Computed values

With r²SCAN+rVV10, we obtain for C40 TaSi2 in #180 a computed band gap of 0.00 eV. When TaSi2 (P6222) is measured, the band gap is 0 eV (a metal, no gap).

Calculations on a dilute O solute in ε-Ti2N with r²SCAN yield a heat of solution of O on N's site of -5.86 eV, a heat of solution of O on N's site at saturation of 0.08 eV and a change of volume by one atom of O on N's site of -0.3 Å³.

With r²SCAN, we obtain for a (1 1 1)-oriented surface of tetragonal CuAg5In2 in #123 a surface energy of 0.85 J/m².

With HSE06, we obtain for monoclinic Sr5Ta6O20 in #8 a computed least direct gap of 4.08 eV.

Calculations on AuTiRuO6 in P2/m with r²SCAN yield a volume of 11.0 Å³ per atom.

Calculations on monoclinic Sc6SiS5 in #12 with r²SCAN yield a net moment of 0.00 μB per atom.

Calculations on triclinic Mn11Fe2Co25 in #2 with r²SCAN yield a bulk modulus of 170 GPa.

Calculations on the (110) surface of Ca3Sc2Si3O12 in Ia-3d with r²SCAN yield an ionization potential of 5.64 eV.

Calculations on tetragonal CuAl21S32 in #115 with r²SCAN+rVV10 yield a computed band gap of 1.48 eV.

With r²SCAN+rVV10, with faces that a learned potential relaxed and DFT didn't, we obtain for Cs2SnTe4 in P-1 a formation energy of a 5 nm particle, from slabs that a learned potential relaxed and DFT didn't of -0.678 eV per atom.

With r²SCAN, we obtain for trigonal Mg7Be16N15 in #162 a bulk modulus of 190 GPa.

With r²SCAN, we obtain for rhombohedral TaW2MoTcO15 in #161 a density of 6.13 g/cm³, an energy above competing phases of 61 meV/atom and a cohesive energy of 6.05 eV/atom.

With HSE06, we obtain for triclinic Li4Mg2GeSi3Te4S8 in #1 a computed band gap of 2.18 eV.

Calculations on rhombohedral TbZr2Co9 in #166 with r²SCAN (remark: 4f moments left out) yield a largest atomic moment of 1.78 μB, a magnetisation of 0.81 T, a size of the spin polarisation at Fermi level of 51 % and a lead of parallel spins over the best other order of 53 meV per magnetic atom.

With r²SCAN, we obtain for trigonal GeSi11C12 in #157 an energy of formation of -0.24 eV per atom.

With r²SCAN, we obtain for a (1 3 1)-oriented surface of monoclinic Sr3Pb2SnTe6 in #12 a surface energy of 0.25 J/m².